Crystal, System, Theory, Remark, Result
β-Si3N4, "N vacancy, 3-coordinate N site, mean N–Si bond length 1.73 Å, spin-only moments 1 μB (charge +2) and 0 μB (charge +1)", DFT-r2SCAN, one charge is never the lowest (negative U); one charge would lose its carrier to a band, total mass-weighted distortion ΔQ (+2/+1) 2.82 amu^½ Å; largest single-atom relaxation between charge states +2 and +1 0.28 Å
a-SiO2 with a surface OH coverage of 4.1 per nm², "reaction SiMe3(NHSiMe3) → hmds* + H* (by N-H scission, opening one of the surface's Si-O bonds; SiMe3(NHSiMe3) = hexamethyldisilazane), surface cell area 1.45 nm², p = 10 Pa", transition-state theory on ωB97M-V//r2SCAN+rVV10, "r2SCAN+rVV10 missed its lab check on sticking probabilities; one patch of a glass that a learned potential made; the adsorbed and transition states count from slightly different forms of the surface; the product can fall back, so it assumes a further step that takes 1 s; the slab has a lower form; with estimated vibrations", "log10 of the net rate per site in s⁻¹ at 150 °C, ignoring competing reactions -9.9; log10 of the net rate per site in s⁻¹ at 250 °C, ignoring competing reactions -11.2; log10 of the net rate per site in s⁻¹ at 350 °C, ignoring competing reactions -12.0; log10 of the net rate per site in s⁻¹ at 450 °C, ignoring competing reactions -12.6"
NH2 adsorbed on Si/Ti-terminated C54-TiSi2(131) (axes a < b < c), -, RPBE//rev-vdW-DF2, the same calculation in rev-vdW-DF2 missed its lab check, "E_f (vs. NH3(g), H2(g)) -0.63 eV"
"fluorinated β-Ga2O3(010), with 11.6 F per nm²", "reaction Ga(OH)3* → Ga vacancy + Ga(OH)3(g) at a top Ga atom (originally bonded to 3 F and 2 O), 1.37 nm² cell", rev-vdW-DF2//r2SCAN+rVV10, "not checked against measurements; a state may be metastable; the surface is metastable, as it has a lower form", desorption energy of the etching product 4.69 eV
amorphous indium gallium zinc oxide (In:Ga:Zn = 1:4:1 in atomic ratio) with interstitial oxygen, "site whose q = 0 relaxed structure is a peroxide, cation distances 1.92 Å (Ga) and 1.95 Å (Ga) for one O, 2.03 Å (Ga) and 2.06 Å (Zn) for the other", HISS, "a learned potential made the glass; not checked against measurements, and a related check on crystals missed; a single hole may be bound too weakly; one site in one model", (0/−) thermodynamic transition level below the conduction band edge 1.04 eV; (−/2−) thermodynamic transition level below the conduction band edge 1.71 eV; (0/−) thermodynamic transition level above the valence band edge 2.95 eV; (−/2−) thermodynamic transition level above the valence band edge 2.29 eV
"the aqueous cleavage of the Zn-O bond of Zn(OH)(H2O)2-OSn(OH)3 (a cluster model of an oxide of In, Ga, Zn or Sn, such as IGZO or ITO) by OH⁻", "3 further explicit waters, etchant at 1 mol/L, hydrolysis", ωB97M-V/SMD//B3LYP-D4, "this method missed its lab check; includes the metal's uptake of water; the metal may hold too few waters; forms with a further bridge, which can be much lower, were left out", electronic energy of the entrance-channel complex relative to the separated-reactant asymptote -209.3 kJ mol⁻¹; transition-state electronic energy for Zn–O bond cleavage relative to separated reactants -156.7 kJ mol⁻¹; Eel(product complex) − Eel(separated reactants) -167.0 kJ mol⁻¹
Si(001)-(2×1)-H surface with SB steps (rebonded), "reaction Si2H6(g) + H* → Si2H5* + H2(g) (exchange with a surface group; the molecule's Si atom gives one of its own H atoms to the leaving group, and takes the surface's) at a surface Si atom that is rebonded to a step, in-plane supercell area 4.73 nm²", transition-state theory on ωB97M-V//r2SCAN+rVV10, not checked against measurements, "log10 of the reaction rate per free site in s⁻¹ from the gas at 1 Torr and 400 °C -9.8; log10 of the reaction rate per free site in s⁻¹ from the gas at 1 Torr and 600 °C -6.6; log10 of the reaction rate per free site in s⁻¹ from the gas at 1 Torr and 800 °C -4.6; log10 of the reaction rate per free site in s⁻¹ from the gas at 1 Torr and 1000 °C -3.2; log10 k (s⁻¹) for barrier crossing from the adsorbed state, 400 °C -3.0; log10 k (s⁻¹) for barrier crossing from the adsorbed state, 600 °C 0.9"
amorphous HfO2 surface at a coverage of 6.7 OH per nm², "surface Hf atom (bonded to 6 O, and to F of the adsorbate; 3.0 Å below the adsorbate-free surface's top heavy atom) beside reacted HF (split into F (on Hf) and H (on O)), surface coverage 0.84 nm⁻²", r2SCAN ΔSCF on r2SCAN+rVV10 geometries, "its lab check passed, but had no case like this; one small patch, and a learned potential made the glass; its calibration, in a metal, may not carry over; other products may be lower; less sure for a transition metal in a compound", binding energy Eb of the hafnium 4f7/2 level with respect to the vacuum level of the surface without adsorbates (calibrated to one measured line) 21.13 eV